compound; method; remark; result
amorphous Y71Si29 oxide; r2SCAN+rVV10; a learned potential made the glass; "site-averaged O Born charge -2.15 e; site-averaged Si Born charge 3.11 e; site-averaged Y Born charge 3.70 e"
Ge₂₀Se₈₀ glass; r2SCAN+rVV10; a learned potential made the glass; "site-averaged Ge Born charge 2.34 e; site-averaged Se Born charge -0.58 e"
amorphous Hf66Si34 oxide; r2SCAN+rVV10; a learned potential made the glass; "site-averaged Hf Born charge 4.74 e; site-averaged O Born charge -2.16 e; site-averaged Si Born charge 3.53 e"
Si₀.₈₇B₀.₁₃O₁.₃₃₆N₀.₃₉₉ glass; r2SCAN+rVV10; a learned potential made the glass; "site-averaged B Born charge 2.06 e; site-averaged N Born charge -1.95 e; site-averaged O Born charge -1.67 e; site-averaged Si Born charge 3.14 e"
57.1ZrO₂–28.6HfO₂–14.3Y₂O₃ glass (mol%); r2SCAN+rVV10; a learned potential made the glass; "site-averaged Hf Born charge 4.94 e; site-averaged O Born charge -2.53 e; site-averaged Y Born charge 3.90 e; site-averaged Zr Born charge 5.05 e"
38.9Al₂O₃–54.2ZrO₂–6.9TiO₂ glass (mol%); r2SCAN+rVV10; a learned potential made the glass; "site-averaged Al Born charge 2.95 e; site-averaged O Born charge -2.19 e; site-averaged Ti Born charge 4.50 e; site-averaged Zr Born charge 4.83 e"
43.9B₂O₃–40.3SiO₂–15.8ZrO₂ glass (mol%); r2SCAN+rVV10; a learned potential made the glass; "site-averaged B Born charge 2.29 e; site-averaged O Born charge -1.66 e; site-averaged Si Born charge 3.38 e; site-averaged Zr Born charge 4.37 e"
42.1In₂O₃–16.7Ga₂O₃–25.4ZnO–15.9SnO₂ glass (mol%); r2SCAN+rVV10; a learned potential made the glass; "site-averaged Ga Born charge 2.96 e; site-averaged In Born charge 3.25 e; site-averaged O Born charge -2.11 e; site-averaged Sn Born charge 3.96 e; site-averaged Zn Born charge 2.16 e"
31.5Nb₂O₅–29.8La₂O₃–38.7TiO₂ glass (mol%); r2SCAN+rVV10; a learned potential made the glass; "site-averaged La Born charge 4.45 e; site-averaged Nb Born charge 5.74 e; site-averaged O Born charge -2.50 e; site-averaged Ti Born charge 4.72 e"
amorphous Si45Y35B20 oxide; r2SCAN+rVV10; a learned potential made the glass; "site-averaged B Born charge 2.25 e; site-averaged O Born charge -1.85 e; site-averaged Si Born charge 3.29 e; site-averaged Y Born charge 3.66 e"
68.4HfO₂–31.6Y₂O₃ glass (mol%); r2SCAN+rVV10; a learned potential made the glass; "site-averaged Hf Born charge 4.81 e; site-averaged O Born charge -2.47 e; site-averaged Y Born charge 3.85 e"
amorphous Nb40Ta30Ti30 oxide; r2SCAN+rVV10; a learned potential made the glass; "site-averaged Nb Born charge 6.36 e; site-averaged O Born charge -2.60 e; site-averaged Ta Born charge 6.55 e; site-averaged Ti Born charge 5.34 e"
amorphous Si64Al27Ti9 oxide; r2SCAN+rVV10; a learned potential made the glass; "site-averaged Al Born charge 2.68 e; site-averaged O Born charge -1.67 e; site-averaged Si Born charge 3.22 e; site-averaged Ti Born charge 3.65 e"
Hf₀.₇₉La₀.₂₁O₁.₇₀₃N₀.₁₂₈ glass; r2SCAN+rVV10; a learned potential made the glass; "site-averaged Hf Born charge 4.89 e; site-averaged La Born charge 4.27 e; site-averaged N Born charge -3.10 e; site-averaged O Born charge -2.56 e"
92SiO₂–8CaO glass (mol%); r2SCAN+rVV10; a learned potential made the glass; "site-averaged Ca Born charge 2.31 e; site-averaged O Born charge -1.65 e; site-averaged Si Born charge 3.24 e"
18.3La₂O₃–81.7TeO₂ glass (mol%); r2SCAN+rVV10; a learned potential made the glass; "site-averaged La Born charge 4.35 e; site-averaged O Born charge -2.15 e; site-averaged Te Born charge 3.79 e"
73.9In₂O₃–26.1ZnO glass (mol%); r2SCAN+rVV10; a learned potential made the glass; "site-averaged In Born charge 3.23 e; site-averaged O Born charge -2.15 e; site-averaged Zn Born charge 2.13 e"
76ZrO₂–15SiO₂–9SrO glass (mol%); r2SCAN+rVV10; a learned potential made the glass; "site-averaged O Born charge -2.43 e; site-averaged Si Born charge 3.58 e; site-averaged Sr Born charge 2.64 e; site-averaged Zr Born charge 5.07 e"
amorphous Si58Ca16Ti15B11 oxide; r2SCAN+rVV10; "a learned potential made the glass; the cells have voids"; "site-averaged B Born charge 2.29 e; site-averaged Ca Born charge 2.39 e; site-averaged O Born charge -1.77 e; site-averaged Si Born charge 3.34 e; site-averaged Ti Born charge 3.88 e"
39.6Ta₂O₅–31.3SiO₂–9.7Al₂O₃–19.4TiO₂ glass (mol%); r2SCAN+rVV10; a learned potential made the glass; "site-averaged Al Born charge 3.25 e; site-averaged O Born charge -2.21 e; site-averaged Si Born charge 3.82 e; site-averaged Ta Born charge 5.71 e; site-averaged Ti Born charge 4.52 e"
Si₆₅H₁₉N₁₆ glass (2.004 g/cc); r2SCAN+rVV10; a learned potential made the glass; "site-averaged H Born charge -0.45 e; site-averaged N Born charge -2.98 e; site-averaged Si Born charge 0.87 e"
amorphous Si71La21B8 oxynitride with 67% N; r2SCAN+rVV10; a learned potential made the glass; "site-averaged B Born charge 1.91 e; site-averaged La Born charge 4.00 e; site-averaged N Born charge -2.47 e; site-averaged O Born charge -2.12 e; site-averaged Si Born charge 3.20 e"
20.5In₂O₃–41SnO₂–38.6ZnO glass (mol%); r2SCAN+rVV10; a learned potential made the glass; "site-averaged In Born charge 3.28 e; site-averaged O Born charge -2.11 e; site-averaged Sn Born charge 4.04 e; site-averaged Zn Born charge 2.17 e"
84TiO₂–16TeO₂ glass (mol%); r2SCAN+rVV10; a learned potential made the glass; "site-averaged O Born charge -2.60 e; site-averaged Te Born charge 4.65 e; site-averaged Ti Born charge 5.30 e"